compound  case  method  remark  final-state relaxation term in BE(Zn 2p3/2) − BE(substrate Zn 2p3/2) [eV]
hydroxylated (0001) slab of wurtzite ZnO (bridging OH: 5.6 nm⁻²)  surface Zn atom (bonded to 4 O, and to I of the adsorbate; 1.1 Å below the adsorbate-free surface's top heavy atom) beside the adsorbed product of the step O-H* + SnI4 → O-SnI3* + HI, at a coverage of 0.92/nm²  r2SCAN ΔSCF on r2SCAN+rVV10 geometries  its lab check passed, but had no case like this; the slab has an unscreened polarization field; the product may have lower forms  0.05